With optB86b-vdW, we obtain for MnPb₂ (I4/mcm) (+1.5% shear strain between [110] and [001]) a net magnetic moment of 0.0 μB per atom.

Calculations on ZnInAlSe₃Te (P1) with PET-OMAD-S (machine-learned potential) yield a lowest optical phonon at the zone centre (negative if imaginary) of 65.69 cm⁻¹.